Within DD-PBE0 on HSE06 geometries, C on N's site next to C on N's site in beta-Si3N4 in P63/m (charge -1, spin 1/2, on the N site with 3 Si at a mean 1.73 Å and the N site with 3 Si at a mean 1.73 Å, about C3h symmetry, nucleus: N with 3 Si at 1.73 to 1.76 Å, 2.94 Å from the atom with the most spin, mean of 6 alike) (remark: this charge is never the stable one) is found to have a ¹⁴N isotropic hyperfine coupling constant of 1.77 MHz, a ¹⁴N anisotropic hyperfine constant b (A∥ = a + 2b) of 0.42 MHz, a ¹⁴N quadrupole coupling constant e²qQ/h of -2.30 MHz and a spin-up minus spin-down electron count in the atom's Voronoi cell of 0.006 electrons.